First-principles data

According to PBEsol ΔSCF on r2SCAN+rVV10 geometries, a surface Ge atom (bonded to 3 Ge, and to Si of the adsorbate; 1.6 Å below the adsorbate-free surface's top heavy atom) beside reacted Si2H6 (split into H3OSi (with OH from the slab, on Ge) and H4Si (with no bond to the surface)) on (OH + H)/Ge(100)-(2×1) (one pair per dimer, all OH on one side of the row) (surface coverage 0.78 nm⁻²) (remark: its lab check passed, but had no case like this; a 3p hole stands in for the 3d one; other products may be lower) has a Ge 3d5/2 binding energy (referenced to the vacuum level of the adsorbate-free surface, calibrated to one measured line) of 33.82 eV and a ΔE$_B$(Ge 3d5/2) relative to the substrate line of -0.05 eV.